Calculated properties

r²SCAN+rVV10 predicts that HfI6Rb2 (P21/c) has a DOS effective mass of electrons mde of 4.58 m_0, a m*e along the lightest axis of 1.22 m_0, a maximum directional electron effective mass of 2.19 m_0, a splitting between the lowest and next conduction bands at the conduction band minimum of 0.04 eV, a m*_DOS,h of 5.52 m_0 and a hole effective mass in the lightest direction of 1.22 m_0.